First-principles data

Compound  Theory  Smallest bond length between Cl of the adsorbate and Ti of the surface [angstrom]  Smallest bond length between N of the adsorbate and Ti of the surface [angstrom]  d_max(Ti-C) within the adsorbate [angstrom]  Intramolecular C–C bond length of the adsorbed species [angstrom]  d_max(Ti-Cl) within the adsorbate [angstrom]  Ti-N bond length of the adsorbed species [angstrom]
Ti(NH2)CpCl3 adsorbed on N/Ti-terminated TiN(100)  rev-vdW-DF2  2.52  2.20  2.41  1.42  2.49  2.11